Simulation summary

Calculations on Be2Si2P3Sb (C2) with PET-OMAD-S (machine-learned potential) yield a mean atomic volume of 18 Å3/atom. With r²SCAN, we obtain for Sr2InRh3O8 (R3m) a mean atomic volume of 14 Å3/atom. Calculations on PbLaAgSeTe$_{2}$ (Cmcm) with PET-OMAD-S (machine-learned potential) yield a mean atomic volume of 29 Å3/atom. Calculations on CsAlSbH (R3m) with r²SCAN yield a mean atomic volume of 30 Å3/atom. Calculations on Rb4SSe (P4/mmm) (-1% biaxial strain in the (001) plane) with r²SCAN yield a mean atomic volume of 41 Å3/atom. Calculations on Al$_{5}$Bi$_{3}$Se$_{3}$ (Pmm2) with HSE06 yield a mean atomic volume of 30 Å3/atom. Calculations on BaSr$_{5}$Ga$_{6}$ (Cm) with PET-OMAD-S (machine-learned potential) yield a mean atomic volume of 34 Å3/atom. Calculations on BaMg2CdGa (I4mm) with AM05 yield a mean atomic volume of 27 Å3/atom. Calculations on NaBC (P6$_{3}$/mmc) with SevenNet-0 (machine-learned potential) yield a mean atomic volume of 10 Å3/atom. Calculations on Hg4Zn3Se2Te5 (R3m) with HSE06 yield a mean atomic volume of 31 Å3/atom. Calculations on TaVNi$_{6}$ (Cmmm) with HSEsol yield a mean atomic volume of 11 Å3/atom. Calculations on La$_{3}$LuS$_{6}$ (P3m1) with PBEsol yield a mean atomic volume of 24 Å3/atom.